Computed values

Ga-Zn-O in the amorphous phase (Ga:Zn at. ratio 1:1), Ga atom (bonded to 4 O; 2.82 Å from the defect) at interstitial H (charge -1; as H on metal; nearest metals Zn at 1.7 Å, Ga at 1.8 Å, Zn at 2.6 Å, Ga at 2.7 Å and Zn at 2.7 Å) by r2SCAN meta-GGA (remark: such values missed their lab check; a learned potential made the glass; usually not the lowest form at this charge) → ⁷¹Ga quadrupole coupling C_Q (eQV_zz/h) -22.3 MHz, electric field gradient asymmetry parameter 0.56
amorphous 3:2:1 indium-gallium-zinc oxide, Ga atom (bonded to 4 O; 2.57 Å from the defect) at interstitial H (charge -1; as a hydroxyl; nearest metals In at 2.6 Å, Ga at 2.6 Å, In at 2.6 Å, In at 2.6 Å and Ga at 2.9 Å) by LAK on r2SCAN geometries (remark: such values missed their lab check; a learned potential made the glass; it may ionize in a larger cell; metals trap two of the electrons, and in HSE06 such forms are almost never as stable as charge +1) → ⁷¹Ga quadrupole coupling C_Q (eQV_zz/h) 5.8 MHz
amorphous In-Ga oxide (In:Ga = 2:1), Ga atom (neighbours O at 1.84, 1.87, 1.92 and 1.97 Å; H at 1.73 Å; nearest metal In at 3.11 Å; 1.73 Å from the defect) at an O vacancy with one H 4.3 Å away (charge -1; as H on metal; the missing O was bonded to 2 In and 1 Ga; the metals nearest to the vacant site are In at 1.8 Å, In at 2.0 Å, In at 2.2 Å, In at 2.3 Å and In at 3.8 Å) by HSE06 on r2SCAN geometries (remark: such values missed their lab check; a learned potential made the glass; it may ionize in a larger cell; metals trap two of the electrons, and in HSE06 such forms are almost never as stable as charge +1) → ⁷¹Ga quadrupole coupling C_Q (eQV_zz/h) -10.4 MHz, electric field gradient asymmetry parameter 0.23
amorphous 2:3:1 indium-gallium-zinc oxide, Ga atom (bonded to 4 O at 1.79 to 1.90 Å), melt-quench model no. 8, without defects by LAK on r2SCAN geometries (remark: such values missed their lab check; a learned potential made the glass) → ⁷¹Ga quadrupole coupling C_Q (eQV_zz/h) -19.7 MHz
glassy Ga₂O₃, Ga atom (bonded to 4 O; to 5 O without the defect; 2.20 Å from the defect) at an O vacancy holding one H (charge +1; as H on metal; the missing O was bonded to 3 Ga; nearest metals Ga at 2.0 Å, Ga at 2.0 Å, Ga at 2.2 Å, Ga at 3.1 Å and Ga at 3.3 Å) by r2SCAN meta-GGA (remark: such values missed their lab check; a learned potential made the glass) → ⁷¹Ga quadrupole coupling C_Q (eQV_zz/h) 22.3 MHz, electric field gradient asymmetry parameter 0.61
Ga-Zn-O in the amorphous phase (Ga:Zn at. ratio 5:1), Ga atom (bonded to 4 O at 1.80 to 1.89 Å) (the 2nd highest in coupling of 3 such), melt-quench model no. 7, without defects by LAK on r2SCAN geometries (remark: such values missed their lab check; a learned potential made the glass) → ⁷¹Ga quadrupole coupling C_Q (eQV_zz/h) 21.4 MHz
amorphous In-Ga oxide (In:Ga = 1:2), Ga atom (with a share of the trapped electrons; neighbours O at 1.84, 1.89 and 1.94 Å; nearest metal In at 2.55 Å; 1.39 Å from the defect) at an O vacancy (charge 0; the missing O was bonded to 2 In and 1 Ga; nearest metals Ga at 1.4 Å, In at 2.1 Å, In at 2.5 Å, Ga at 2.9 Å and Ga at 3.3 Å) by HSE06 on r2SCAN geometries (remark: such values missed their lab check; a learned potential made the glass) → ⁷¹Ga quadrupole coupling C_Q (eQV_zz/h) -20.4 MHz, electric field gradient asymmetry parameter 0.24
amorphous In-Ga-Zn oxide (In:Ga:Zn = 3:1:1), Ga atom (bonded to 5 O; 3.46 Å from the defect) at interstitial H (charge -1; as H on metal; nearest metals In at 1.8 Å, In at 2.0 Å, Ga at 3.2 Å, Zn at 3.3 Å and Ga at 3.5 Å) by HSE06 on r2SCAN geometries (remark: such values missed their lab check; a learned potential made the glass; usually not the lowest form at this charge; the sign means little, as η is near 1) → ⁷¹Ga quadrupole coupling C_Q (eQV_zz/h) -13.9 MHz
Ga-Zn-O in the amorphous phase (Ga:Zn at. ratio 1:5), Ga atom (bonded to 4 O; 3.20 Å from the defect) at interstitial H (charge +1; as a hydroxyl; nearest metals Ga at 2.4 Å, Zn at 2.4 Å, Zn at 2.5 Å, Ga at 2.6 Å and Zn at 2.7 Å) by r2SCAN meta-GGA (remark: such values missed their lab check; a learned potential made the glass) → ⁷¹Ga quadrupole coupling C_Q (eQV_zz/h) -14.3 MHz, electric field gradient asymmetry parameter 0.43
Ga-Zn-O in the amorphous phase (Ga:Zn at. ratio 1:2), Ga atom (with a share of the trapped electrons; neighbours O at 1.89, 1.96 and 1.97 Å; nearest metal Zn at 2.41 Å; 5.71 Å from the defect) at interstitial H (charge -1; as a hydroxyl; nearest metals Zn at 2.2 Å, Zn at 2.4 Å, Zn at 2.4 Å, Zn at 2.5 Å and Zn at 2.6 Å) by r2SCAN meta-GGA (remark: such values missed their lab check; a learned potential made the glass; metals trap two of the electrons, and in HSE06 such forms are almost never as stable as charge +1; includes a lasting rearrangement of the glass) → ⁷¹Ga quadrupole coupling C_Q (eQV_zz/h) -29.0 MHz, electric field gradient asymmetry parameter 0.51
Ga-Zn-O in the amorphous phase (Ga:Zn at. ratio 2:1), Ga atom (neighbours O at 1.85, 1.88 and 1.92 Å; H at 1.59 Å; nearest metal Ga at 3.16 Å; 1.59 Å from the defect) at an O vacancy holding one H (charge +1; as H on metal; the missing O was bonded to 2 Ga and 1 Zn; nearest metals Ga at 1.6 Å, Zn at 2.4 Å, Ga at 2.4 Å, Ga at 3.1 Å and Ga at 3.1 Å) by r2SCAN meta-GGA (remark: such values missed their lab check; a learned potential made the glass) → ⁷¹Ga quadrupole coupling C_Q (eQV_zz/h) 18.6 MHz, electric field gradient asymmetry parameter 0.86
In-Ga-O in the amorphous phase (In:Ga at. ratio 1:5), Ga atom (bonded to 5 O; 3.87 Å from the defect) at an O vacancy holding one H (charge +1; as H on metal; the missing O was bonded to 1 In and 2 Ga; nearest metals Ga at 1.7 Å, Ga at 1.8 Å, In at 2.6 Å, Ga at 3.3 Å and In at 3.7 Å) by r2SCAN meta-GGA (remark: such values missed their lab check; a learned potential made the glass) → ⁷¹Ga quadrupole coupling C_Q (eQV_zz/h) 15.1 MHz, electric field gradient asymmetry parameter 0.21
In-Ga-O in the amorphous phase (In:Ga at. ratio 3:1), Ga atom (bonded to 6 O; to 5 O without the defect; 3.95 Å from the defect) at an O vacancy with one H 3.6 Å away (charge -1; as H on metal; the missing O was bonded to 3 In and 1 Ga; the metals nearest to the vacant site are Ga at 1.3 Å, In at 1.7 Å, In at 2.6 Å, In at 2.6 Å and In at 3.7 Å) by LAK on r2SCAN geometries (remark: such values missed their lab check; a learned potential made the glass; metals trap two of the electrons, and in HSE06 such forms are almost never as stable as charge +1) → ⁷¹Ga quadrupole coupling C_Q (eQV_zz/h) -4.6 MHz
amorphous 1:4:1 indium-gallium-zinc oxide, Ga atom (bonded to 4 O; 3.16 Å from the defect) at interstitial H (charge -1; as H on metal; nearest metals Ga at 1.7 Å, Zn at 1.9 Å, Ga at 2.5 Å, Ga at 2.6 Å and Ga at 3.2 Å) by HSE06 on r2SCAN geometries (remark: such values missed their lab check; a learned potential made the glass; usually not the lowest form at this charge) → ⁷¹Ga quadrupole coupling C_Q (eQV_zz/h) -15.5 MHz
amorphous 1:3:2 indium-gallium-zinc oxide, Ga atom (bonded to 6 O; 3.89 Å from the defect) at interstitial H (charge +1; as a hydroxyl; nearest metals Zn at 2.3 Å, In at 2.6 Å, Ga at 2.8 Å, Zn at 2.9 Å and Ga at 2.9 Å) by r2SCAN meta-GGA (remark: such values missed their lab check; a learned potential made the glass; includes a lasting rearrangement of the glass) → ⁷¹Ga quadrupole coupling C_Q (eQV_zz/h) 20.1 MHz, electric field gradient asymmetry parameter 0.75
amorphous 1:3:6 indium-gallium-zinc oxide, Ga atom (bonded to 4 O; 3.25 Å from the defect) at an O vacancy (charge +2; the missing O was bonded to 2 Ga and 2 Zn; nearest metals Zn at 2.1 Å, Ga at 2.5 Å, Zn at 2.5 Å, Ga at 3.3 Å and Ga at 3.3 Å) by r2SCAN meta-GGA (remark: such values missed their lab check; a learned potential made the glass; includes a lasting rearrangement of the glass) → ⁷¹Ga quadrupole coupling C_Q (eQV_zz/h) -15.5 MHz, electric field gradient asymmetry parameter 0.46
amorphous In-Ga-Zn oxide (In:Ga:Zn = 2:1:3), Ga atom (bonded to 4 O at 1.85 to 1.89 Å), defect-free, quenched sample 3 by LAK on r2SCAN geometries (remark: such values missed their lab check; a learned potential made the glass) → ⁷¹Ga quadrupole coupling C_Q (eQV_zz/h) -16.5 MHz
amorphous 2:1:2 indium-gallium-zinc oxide, Ga atom (bonded to 4 O; 3.73 Å from the defect) at an O vacancy holding two H (charge 0; as two H on metals; the missing O was bonded to 1 In, 1 Ga and 1 Zn; nearest metals Ga at 1.7 Å, Zn at 2.1 Å, In at 2.2 Å, Zn at 3.4 Å and Ga at 3.5 Å) by HSE06 on r2SCAN geometries (remark: such values missed their lab check; a learned potential made the glass) → ⁷¹Ga quadrupole coupling C_Q (eQV_zz/h) 25.9 MHz
In-Ga-O in the amorphous phase (In:Ga at. ratio 1:1), Ga atom (bonded to 4 O; 2.67 Å from the defect) at interstitial H (charge +1; as a hydroxyl; nearest metals Ga at 2.3 Å, Ga at 2.4 Å, Ga at 2.7 Å, Ga at 2.8 Å and In at 2.9 Å) by LAK on r2SCAN geometries (remark: such values missed their lab check; a learned potential made the glass) → ⁷¹Ga quadrupole coupling C_Q (eQV_zz/h) -22.2 MHz
amorphous InGaZnO4 (cooled at 270 K/ps), Ga atom (neighbours O at 1.88, 1.88, 1.94, 1.96 and 2.10 Å; nearest metal Zn at 2.73 Å; 2.7 Å from the defect) at interstitial H (charge +1; as a hydroxyl; nearest metals Zn at 2.3 Å, Zn at 2.5 Å, Ga at 2.7 Å, Ga at 3.0 Å and In at 3.0 Å) by HSE06 on r2SCAN geometries (remark: such values missed their lab check; a learned potential made the glass) → ⁷¹Ga quadrupole coupling C_Q (eQV_zz/h) -6.6 MHz, electric field gradient asymmetry parameter 0.25
amorphous 1:2:1 indium-gallium-zinc oxide, Ga atom (bonded to 4 O at 1.82 to 1.90 Å) (the lower in coupling of 2 such), melt-quench model no. 6, without defects by r2SCAN with semicore states (remark: such values missed their lab check; a learned potential made the glass) → ⁷¹Ga quadrupole coupling C_Q (eQV_zz/h) 14.9 MHz